formula & space group & system & theory & calculated band gap [eV] \\
\hline
Mo$_{2}$STe$_{3}$ & C2/m, no. 12 & nanosheet, 4-layer slab & LDA & 0.51 \\
PtPd$_{2}$Au(11-20) & C2/m, no. 12 & 5.6 Å thick & HSE & 0.00 \\
Sr$_{3}$InAlSi$_{2}$(100) & Imm2, no. 44 & 8.5 Å thick & GGA-PBEsol & 0.00 \\
Ca$_{8}$Y(001) & I4/mmm, no. 139 & 8.2 Å thick & HSE & 0.00 \\